Computed values

Crystal  Symmetry  Case  Theory  Calculated band gap E_g [eV]  experimental value
AuRhO2  P63/mmc  -  TASK  0.79  -
HgZn4Te5  R3m  at 1 GPa  DD-r2SCANH+SOC  1.23  -
CsMg₄P₃  No. 123  -  DFT (PBEsol)  1.27  -
TiMo2Ru  Immm  on the lattice of TiV2Ru  r2SCAN+rVV10  0.00  -
cubic potassium cesium antimonide  -  -  GLLB-SC  2.99  band gap 1.0 eV (cubic, p-type photocathode)
InGa₂AlAs₄  No. 111  -  hybrid DFT (HSE06)  1.29  -
In₅Ga₂As₃Bi₄  No. 160  -  hybrid DFT (HSE06)  0.00  -
Ta₄Au  No. 87  +1% biaxial strain in the (110) plane  HISS  0.00  -
V₂Fe  No. 164  at 7.5 GPa  hybrid DFT (HSE06)  0.00  -
Ni₂In₃  No. 164  +1.6% uniaxial strain along [11-20]  PBEsol+DMFT  0.00  -
WIr₂Cu  No. 139  -  HSEsol  0.00  -
InGaB2N4  R3m  -  DFT (PBEsol)  0.68  -